Simulation summary

crystal & space group & case & theory & remark & result \\
\hline
the gas-phase dissociative electron attachment e⁻ + GeH3(SH) → GeH3 + SH⁻ & - & - & PBE0-D3(BJ)//ωB97X-D3(BJ) & not checked against measurements & thermodynamic energy threshold E_thr at 0 K 1.08 eV \\
gaseous MoCpCl & - & name: chloro(cyclopentadienyl)molybdenum & B2GP-PLYP-D3(BJ)//ωB97X-D3(BJ) & not checked against measurements & vertical ionization potential 6.78 eV; first adiabatic ionization energy 6.59 eV; EA (vertical) 0.94 eV; adiabatic electron affinity (EA_a) 0.99 eV; VDE of the anion 0.98 eV \\
interstitial O atom in the vicinity of the a-HfO₂/a-InGaZn₄O₇ interface & - & 1.2 Å into the amorphous HfO2 from interface 1, bonded to 2 O at charge +2, bonded to 2 Hf + 1 Zn at charge -2, Fermi level at the VBM of amorphous InGaZn4O7, against O2 molecules & r2SCAN & one site in one model; not checked against measurements & E^f (q = +1) 0.64 eV \\
MgO (magnesium oxide) & Fm3̄m & Mg primary knock-on atom (PKA), bonded to 6 O, 184-atom cell at 0 K, kicked along [-0.03 0.87 1], 41° from pointing at a bonded neighbour, on a line that passes 0.2 Å from the Mg atom 3.0 Å ahead, one trajectory after a recoil of 39.1 eV & r2SCAN molecular dynamics & may depend on the cell's size, as an interstitial ended nearer an image of its vacancy & number of surviving Mg vacancies 1; number of surviving O vacancies 0.00; number of surviving interstitials, off-site atoms and antisites 1; number of atoms relocated to another lattice site of their own species 3; distance between the initial and final positions of the primary knock-on atom (PKA) 2.9 Å \\
reaction C2H4* → 2 CH2* on Si-terminated MnP-type RhSi(011) (axes b < a < c) & - & - & rev-vdW-DF2 & not checked against measurements & reaction energy relative to isolated adsorbed species, without coadsorbate interactions 0.51 eV \\
BH₂Br(a) → BHBr(a) + H(a) on the Mo(321) facet & - & - & rev-vdW-DF2 & not checked against measurements & reaction energy relative to isolated adsorbed species, without coadsorbate interactions 0.06 eV \\
S/Ir(111) penetration TS & - & 1.7 S atoms/nm², between its most stable site on the surface and that up to 2.15 Å deep & rev-vdW-DF2 & - & greatest distance moved by a host atom 1.31 Å; host deformation energy 4.70 eV \\
two-atom system of uncharged Al and P in free space & - & lowest electronic state found, the interaction energy over the bare nuclei's repulsion & scalar-relativistic r2SCAN & not checked against measurements & screening function at an interatomic distance of 0.9 Å 0.0243; screening function at an interatomic distance of 1 Å 0.0183; screening function at an interatomic distance of 1.1 Å 0.0138; screening function at an interatomic distance of 1.2 Å 0.0102; screening function at an interatomic distance of 1.3 Å 0.00730; screening function at an interatomic distance of 1.4 Å 0.00487 \\